Simulation summary

formula & symmetry & theory & remark & formation enthalpy [eV per atom] & measured \\
\hline
cubic SrHfO3 & Pm-3m & WC & doubtful: it includes the strain energy of another functional's geometry & -3.4 & SrHfO3 (monoclinic): formation enthalpy -1827 kJ/mol \\
AuAgCd$_{6}$ & No. 166 & PET-OMAD-S (machine-learned potential) & - & -0.1 & - \\